* monoclinic V<sub>24</sub>CaSr<sub>11</sub>O<sub>72</sub> (space group Pm): HSE theoretical band gap with spin-orbit coupling 4.31 eV
* In7OsV8O32 (space group C2/m): r²SCAN (remark: the magnetic order is undecided) net magnetic moment 0.02 μB per atom
* orthorhombic Rh<sub>5</sub>V<sub>2</sub>Ge (space group Pbam): r²SCAN formation energy -0.49 eV per atom
* Mg2TiIr3 (space group P-3m1), (0001) surface: r²SCAN surface energy 2.16 J/m²